## ZnSrSbBr (space group #166)
r²SCAN+rVV10 results
field gradient Vzz (Br): -1.99 ×10²¹ V/m²
field gradient's asymmetry (Br): 0.00
quadrupole coupling size (Br): 14.8 MHz
highest NQR line (Br): 7.42 MHz

## VLaN₃ (space group #1)
r2SCAN results
elastic constant (C44): 49.7 GPa
elastic constant (C55): 91.2 GPa
elastic constant (C66): 80.9 GPa
elastic constant (C14): 7.5 GPa
elastic constant (C15): 20.1 GPa
elastic constant (C16): 8.3 GPa

## ZnNi₃Ca₂As₄ (space group #115)
r2SCAN results
energy of formation: -0.69 eV/atom

## PbRaBr₄ (space group #123)
r²SCAN+rVV10 results
mean Bader charge (Ra): 1.60 e
mean Bader charge (Pb): 1.28 e
mean Bader charge (Br): -0.72 e

## AlRu₂Ca₂ (space group #71)
r2SCAN results
width of hyperbolic range: 0.24 eV
mean interband ε2 from 800 to 2500 nm: 18

## Pt₂Ge (space group #139)
r2SCAN results
reflectance (450 nm): 52 %
reflectance (550 nm): 59 %
reflectance (633 nm): 63 %
reflectance (650 nm): 63 %

## TaCo9Al2 (space group P4/mmm)
r2SCAN results
field gradient Vzz (Ta): 2.46 ×10²¹ V/m²
field gradient's asymmetry (Ta): 0.00
quadrupole coupling size (Ta): 188 MHz
highest NQR line (Ta): 40.3 MHz
field gradient Vzz (Al): -0.25 ×10²¹ V/m²
field gradient's asymmetry (Al): 0.00

## Bi₂Fr₃Cl₉ (space group #164)
r²SCAN+rVV10 results
mean electron mass: 0.67 m_e

## Al₃RhSr (space group #129)
r2SCAN results
interband ε2 (0.5 eV): 18
interband ε2 (0.75 eV): 27
interband ε2 (1 eV): 34
interband ε2 (1.25 eV): 38
interband ε2 (1.5 eV): 25
interband ε2 (2 eV): 19

## ZnMg (space group #221)
r2SCAN results
nearest neighbours (Mg–Zn): 2.83 Å

## CoMnSeO6 (space group C2/c)
r²SCAN+U results
nearest neighbours (Se–O): 1.76 Å
nearest neighbours (Co–O): 1.86 Å
nearest neighbours (Mn–O): 1.97 Å

## Ca2Rh3Sb (space group R-3m)
r2SCAN results
shear modulus: 50.0 GPa
Young's modulus: 131 GPa
Poisson ratio: 0.31
density: 7.43 g/cm³
hydrostatic bulk modulus: 117 GPa
universal anisotropy index: 0.60

## TlNaTe₂ (space group #187)
r²SCAN+rVV10 results
electrons per atom (filled shells, Tl 6s): 1.9
band centre from the Fermi level (filled shells, Tl 6s): -5.19 eV
electrons per atom (filled shells, Tl 6p): 1.2
electrons per atom (filled shells, Te 5s): 1.8
band centre from the Fermi level (filled shells, Te 5s): -11.00 eV
electrons per atom (filled shells, Te 5p): 4.4

## aluminium monotelluride (space group #12)
r²SCAN+rVV10 results
elastic constant (C46): 7.8 GPa

## Sc3Ni8Pd (space group R3m)
r2SCAN results
magnetisation: 0.13 T
spin polarisation at Fermi level: -46 %

## In₂Au₈Ca (space group #12)
r2SCAN results
energy of formation: -0.28 eV/atom

## InAuSr (space group #62)
r2SCAN results
states at the Fermi level: 0.40 per eV per atom

## Sn₆As₅ (space group #12)
r²SCAN+rVV10 results
plasma frequency: 4.80 eV
rms Fermi velocity: 7.91 ×10⁵ m/s
resistivity times mean free path: 18.6 ×10⁻¹⁶ Ω m²
lowest plasma frequency: 4.16 eV
highest plasma frequency: 5.51 eV
resistivity times mean free path along best axis: 15.7 ×10⁻¹⁶ Ω m²

## CsTlHfF6 (space group P312)
r2SCAN results
nearest neighbours (Hf–F): 2.01 Å
nearest neighbours (Tl–F): 2.76 Å
nearest neighbours (Cs–F): 3.04 Å

## W₃Te₂Se₄ (space group #187)
r²SCAN+rVV10 shifted to the HSE06 gap results
refractive index at long wavelengths: 3.56
electronic permittivity: 12.7
refractive index at 589 nm: 4.11
birefringence at long wavelengths: 0.751
birefringence at 589 nm: 0.988
onset of direct absorption at 1 per μm: 1.64 eV

## NaIO₂F₂ (space group #63)
r2SCAN results
hole mass (along c): 1.1 m_e
hole mass (along a): 12 m_e

## Sn₂Ti₆As (space group #189)
r2SCAN results
permittivity at 633 nm (ε1): -1.4
permittivity at 633 nm (ε2): 14

## CaSrS₂ (space group #194)
r²SCAN+rVV10 results
electron density of states mass: 1.2 m_e
effective density of conduction states at 300 K: 3.3e+19 per cm³
distance to the next conduction band: 0.71 eV
hole mass: 0.66 m_e
hole density of states mass: 1.1 m_e
effective density of valence states at 300 K: 2.8e+19 per cm³

## Ga₂Pd₂MgLa (space group #164)
r2SCAN results
remark: metallic, and in good metals electrons carry most of the heat
bulk over shear modulus: 2.63
longitudinal sound speed: 4.30 km/s
transverse sound speed: 2.16 km/s
mean sound speed: 2.42 km/s
Debye temperature: 266 K
minimum lattice thermal conductivity: 0.66 W/(m K)

## AcPSe (space group #107)
r²SCAN+rVV10 results
energy above hull: 10 meV/atom
cohesive energy: 5.13 eV/atom
density: 6.85 g/cm³
formation energy with spin-orbit coupling: -1.766 eV/atom

## Ga₄Ag (space group #74)
r2SCAN results
permittivity at 633 nm (ε1): -36
permittivity at 633 nm (ε2): 25

## SrBeGe2O6 (space group C2/c)
HSE06 results
computed band gap: 5.06 eV

## NpPa₂Rb₂Se₆ (space group #12)
r²SCAN+rVV10 results
field gradient Vzz (Rb): -4.08 ×10²¹ V/m²
field gradient's asymmetry (Rb): 0.02
quadrupole coupling size (Rb): 13.2 MHz
highest NQR line (Rb): 6.59 MHz

## Y2MgZrO6 (space group P21/c)
HSE06 results
computed band gap: 6.12 eV

## NiPdZn6 (space group P4/mmm)
r2SCAN results
mean Bader basin volume (Ni): 13.1 Å³
mean Bader basin volume (Pd): 17.4 Å³
mean Bader basin volume (Zn): 12.5 Å³

## MgCdCr4Se8 (space group F-43m)
r2SCAN results
electron density of states mass: 0.77 m_e
effective density of conduction states at 300 K: 1.7e+19 per cm³
distance to the next conduction band of its spin: 0.16 eV
distance to the conduction bottom of the other spin: 0.34 eV
hole mass: 2.9 m_e
hole density of states mass: 4.8 m_e

## Ru₅Ti₄Y (space group #123)
r2SCAN results
interband ε2 (0.5 eV): 28
interband ε2 (0.75 eV): 24
interband ε2 (1 eV): 22
interband ε2 (1.25 eV): 23
interband ε2 (1.5 eV): 26
interband ε2 (2 eV): 36